Calculated properties

formula, space group, case, functional, remark, result
Ta-Ag-Ni compound Ta2Ag9Ni, No. 123, using the Ta2Pt9Ni cell parameters, HSE, -, "near-Fermi-level density of states (DOS, window half-width ≈ 0.4 eV) 0.434 states/eV per atom; DOS spin polarization near E_F -9.67 %"
CaLaScCu6, P6/mmm, on the lattice of CaLaGdCu6, r²SCAN, -, "near-Fermi-level density of states (DOS, window half-width ≈ 0.4 eV) 0.662 states/eV per atom"
MoHf2SiC4, No. 156, "ordered, space group P3m1, 10% unlike pairs", r²SCAN, -, "near-Fermi-level density of states (DOS, window half-width ≈ 0.4 eV) 0.248 states/eV per atom; configurational energy relative to the ordered P3m1 structure containing 40% unlike pairs 0.328 meV atom⁻¹"
La-Y-Li-Ag compound La2Y4Li5Ag, No. 139, -, MVS, -, "near-Fermi-level density of states (DOS, window half-width ≈ 0.4 eV) 1.023 states/eV per atom"
Nb3HfSi2C6, No. 156, using the HfTi3Si2C6 cell parameters, GGA-PBEsol, -, "near-Fermi-level density of states (DOS, window half-width ≈ 0.4 eV) 0.378 states/eV per atom"
As3Se3O, No. 176, -, OFR2, doubtful, "near-Fermi-level density of states (DOS, window half-width ≈ 0.4 eV) 0.243 states/eV per atom"
Ga5AlN2As4, Cm, -3% uniaxial strain along [001], r²SCAN, "doubtful: the average over energy may be far from the value at the Fermi level itself, and can even change the other way", "near-Fermi-level density of states (DOS, window half-width ≈ 0.4 eV) 0.027 states/eV per atom"
erbium molybdenum oxide (ErMoO4), No. 141, -, r²SCAN+SOC, doubtful, "near-Fermi-level density of states (DOS, window half-width ≈ 0.4 eV) 0.714 states/eV per atom; max. atomic spin moment m_s 2.596 μB; maximum on-site orbital magnetic moment (absolute value) 1.049 μB"